crystal  symmetry  system  theory  remark  result
cubic diamond (carbon)  -  Be substitutional (Be_C), 1 × 10^20 defects per cm^3, each with charge +1 and 3 unpaired electrons, no phonon scattering by free carriers  HSE06 (partly with r²SCAN force constants) + T-matrix and Boltzmann transport  the same calculation in r2SCAN missed its lab check on dopants that give free carriers; leaves out scattering by the defect's spin or reorientation; from a small supercell, whose images affect the defect strongly  mean phonon-defect scattering rate τ⁻¹ at a frequency of 4 THz 0.24 ns⁻¹; mean phonon-defect scattering rate τ⁻¹ at a frequency of 6 THz 1.3 ns⁻¹; mean phonon-defect scattering rate τ⁻¹ at a frequency of 8 THz 4.3 ns⁻¹; mean phonon-defect scattering rate τ⁻¹ at a frequency of 12 THz 34 ns⁻¹; mean phonon-defect scattering rate τ⁻¹ at a frequency of 16 THz 170 ns⁻¹; mean phonon-defect scattering rate τ⁻¹ at a frequency of 24 THz 99 ns⁻¹
wurtzite beryllia  -  C at the Be position (C_Be), 1×10²⁰ cm⁻³ defects in the -2 charge state, C displaced on relaxation into an interstitial–vacancy-like pair, without phonon–carrier scattering  HSE06 (partly with r²SCAN force constants) + T-matrix and Boltzmann transport  the same calculation in r2SCAN missed its lab check on dopants that give free carriers; the defect's scattering is probably a little low  mean phonon-defect scattering rate τ⁻¹ at a frequency of 3 THz 5.2 ns⁻¹; mean phonon-defect scattering rate τ⁻¹ at a frequency of 4 THz 29 ns⁻¹; mean phonon-defect scattering rate τ⁻¹ at a frequency of 6 THz 240 ns⁻¹; mean phonon-defect scattering rate τ⁻¹ at a frequency of 8 THz 220 ns⁻¹; mean phonon-defect scattering rate τ⁻¹ at a frequency of 12 THz 200 ns⁻¹; mean phonon-defect scattering rate τ⁻¹ at a frequency of 16 THz 200 ns⁻¹
zinc(II) oxide  -  Ru at the Zn position (Ru_Zn), q = +2, defect density 1×10²⁰ cm⁻³, without phonon-carrier scattering  r²SCAN + T-matrix and Boltzmann transport  this method missed its lab check on dopants that give free carriers; the defect's scattering is probably a little low  mean phonon-defect scattering rate τ⁻¹ at a frequency of 1.5 THz 71 ns⁻¹; mean phonon-defect scattering rate τ⁻¹ at a frequency of 2 THz 45 ns⁻¹; mean phonon-defect scattering rate τ⁻¹ at a frequency of 3 THz 67 ns⁻¹; mean phonon-defect scattering rate τ⁻¹ at a frequency of 4 THz 62 ns⁻¹
indium gallium zinc oxide  R3m  Y at the Ga position (Y_Ga), modeled as ordered, uncharged defects at 1E20/cm³  HSE06 (partly with r²SCAN force constants) + T-matrix and Boltzmann transport  the same calculation in r2SCAN missed its lab check; the real, disordered material conducts heat much less well  mean phonon-defect scattering rate τ⁻¹ at a frequency of 1.5 THz 0.53 ns⁻¹; mean phonon-defect scattering rate τ⁻¹ at a frequency of 2 THz 3.6 ns⁻¹